[HSE06] ZrTi3Nb3, (001) slab, ≈15-Å-thick layer with the outermost Zr substituted by Sc, indices in the ordered crystal's lattice basis: WF = 3.13 eV
[r2SCAN] TiRu5Si4(101) slab in P4/mmm, #123, 8.6 Å slab: WF = 4.32 eV
[TASK] rock salt gallium(II) telluride(110) slab in Fm-3m, #225, 6.1 Å slab (remark: doubtful): WF = 4.52 eV
[HSE06] Sc3Ru2Cu in P4/mmm, (110) surface, 4.5 Å film: WF = 3.79 eV
[PBEsol] WC-type ruthenium monoboride(11-20) slab, 9.9 Å slab: WF = 4.47 eV
[HSE06+D3(BJ)] VPdTe4 in Cm, sheet, 1 layer (remark: doubtful): WF = 4.75 eV
[PBEsol] AgGa2Al3(010) slab in C2/m, #12, 13.0 Å slab: WF = 4.20 eV
[HSE06] MnCo5 in P4/mmm, (110) surface, 5.2 Å film (remark: doubtful): WF = 4.16 eV